DFT results

Crystal	Space group	System	Functional	Result
Ti3Ru	P4/mmm, tetragonal	-	PET-OMat-S (machine-learned potential)	E_f -0.36 eV per atom
Pt2ZrS3Te3	P3m1	on the lattice of Hf2ZrS3Te3	SG4	N(E) within ~0.2 eV of E_F 0.400 states/eV per atom